{"compound": "Bi2Sn2S5", "space_group": "P-3m1", "method": "HSE", "calculated E_g (direct) [eV]": 0.81}
{"compound": "Li2Si3B2O10", "space_group": "C2", "method": "PBE0", "calculated E_g (direct) [eV]": 8.88, "D_calc [g/cm^3]": 2.68}
{"compound": "zinc phosphorus triselenide (Zn2P2Se6)", "space_group": "P-31m", "method": "HSE", "calculated E_g (direct) [eV]": 2.16}
{"compound": "double perovskite LiLa2SbO6", "method": "HSE", "calculated E_g (direct) [eV]": 6.29}